First-principles data

## bare Cu(111) slab, MoO2Cl2 adsorbed on a full inhibitor layer of pyridine (bound by pyridine → C5H4N* + ½ H2; 4.7 per nm²), less one molecule per cell,, 1.48 nm² cell, gas at 10 Pa
transition-state theory on r2SCAN+rVV10 results
remark: not checked against measurements; the inhibitors move aside, over an unknown barrier; with estimated vibrations
log10 of the equilibrium site occupancy (fraction of sites) by the intact molecule at 400 °C, neglecting reactions: -1.5

## gaseous SOCl, name: chlorooxosulfur
ωB97M-V//ωB97X-D3(BJ) results
change in cation energy upon geometry optimization from the neutral structure: -0.25 eV

## monoclinic HfO2(-111) hydroxylated to 2.3 bridged and 2.3 terminal OH groups/nm², surface Hf atom (bonded to 6 O, and to O of the adsorbate; 1.6 Å below the adsorbate-free surface's top heavy atom; one of 2 alike) beside the adsorbed product of the step O-H* + Si(nPr)(OMe)3 → O-Si(nPr)(OMe)2* + MeOH, coverage 0.76 per nm²
r2SCAN+rVV10 results
remark: the product may have lower forms
Hf-O bond length (min): 2.03 angstrom
Hf-O bond length (max): 2.22 angstrom
bond length between surface Hf and adsorbate O: 2.19 angstrom

## aqueous cleavage of the Si-O bond of Si(CH3)(OCH3)(CH2OC(O)(C(CH3)(=CH2)))-OCH3 by acid hydrolysis with H3O⁺, 3 further explicit waters, etchant at 1 mol/L, associative path
ωB97M-V/SMD//B3LYP-D4 results
remark: this method missed its lab check; probably too high, as the hydronium must stay beside the bond
gas-phase electronic component of the free-energy barrier at 25 °C: -60.8 kJ mol⁻¹
continuum solvation contribution to the Gibbs energy of activation at 25 °C: 53.7 kJ mol⁻¹
ZPE part of the Gibbs barrier (25 °C): 10.7 kJ mol⁻¹
thermal correction to ΔH‡ at 25 °C (ZPE not included): -4.3 kJ mol⁻¹
contribution of the entropy of activation to ΔG‡ at 25 °C (−TΔS‡): 65.0 kJ mol⁻¹

## the gas-phase dissociative electron attachment e⁻ + Ge(tBu)Cl3 → GeCl3⁻ + tBu
r2SCAN-D4//ωB97X-D3(BJ) results
remark: not checked against measurements
thermodynamic threshold (T = 0 K): -0.95 eV

## bare Ru(0001), ordered monolayer of the alkyne C6H10 (R-C≡CH → RCC* + ½ H2, R = butyl), 5.29 molecules per nm², 1 per cell
optB88-vdW on rev-vdW-DF2 geometries results
remark: not checked against measurements
per-molecule reaction energy ΔEr (from the uncoated surface and gaseous reactant, ΔEr < 0 favorable): -2.63 eV

## one Co atom on free-standing pristine monolayer 1T-PtSe2
rev-vdW-DF2 on r2SCAN+rVV10 geometries results
remark: the same calculation in r2SCAN+rVV10 missed its lab check
adsorption energy at the most stable site, relative to the isolated atom (positive = bound): 2.55 eV
ΔETS for atom permeation, referenced to the gas-phase atom: -1.60 eV

## amorphous In-Ga-Zn-O (In:Ga:Zn = 3:1:1), O atom (bonded to 3 In and 1 Ga; 3.29 Å from the defect) at interstitial H (charge +1; as a hydroxyl; nearest metals In at 2.6 Å, In at 2.7 Å, In at 2.8 Å, Ga at 2.8 Å and In at 3.0 Å)
LAK on r2SCAN geometries results
remark: such values missed their lab check; a learned potential made the glass
¹⁷O NMR quadrupolar coupling parameter C_Q: 2.57 MHz

## thermal atomic layer deposition of iridium on Ir(111) with Ir(MeCp)(cod) as precursor and N2H4 as co-reactant, doses: 10 Pa for 2 s then 100 Pa for 10 s, with 5 s purges, cod: 1,5-cyclooctadiene
a mean-field microkinetic model on rev-vdW-DF2 (worse than guessing on published processes) results
remark: this model missed its lab check; the model has no sink for the precursor's carbon, so any that stays limits growth; no growth of Ir; that may be false, as this functional puts deposition too far uphill
net Ir deposition per ALD cycle at 200 °C: 0.00 atoms/nm²

## amorphous In-Ga-Zn oxide (In:Ga:Zn = 3:1:2), O atom (bonded to 4 In at 2.13 to 2.45 Å), defect-free, quenched sample 1
r2SCAN with semicore states results
remark: such values missed their lab check; a learned potential made the glass
¹⁷O NMR quadrupolar coupling parameter C_Q: 3.02 MHz

## a free-standing (001) film of 6 cation layers cut from monoclinic (P21/c) ZrO2, with 1 NH3 taken up on each face per 27 Å² cell
LDA on r2SCAN+rVV10 geometries results
remark: not checked against measurements
surface energy per unit area (mean of both faces, relative to the crystal and free NH3 at 0 K): 0.67 J/m²
relative energy ΔE taking the bulk m-phase (P21/c) and isolated NH3 at 0 K as zero: 187.1 meV per cation
E_ads per NH3 on the clean slab (negative if exothermic): -1.959 eV

## 180° domain wall on the (31-40) plane in wurtzite BN, an IDB* with a kink every 3½ cells, whose step moves those kinks
HSE06 on r2SCAN+rVV10 geometries results
remark: not checked against measurements
domain wall energy: 912.5 mJ/m²
areal energy barrier for rigid domain-wall motion by one step: 486.0 mJ/m²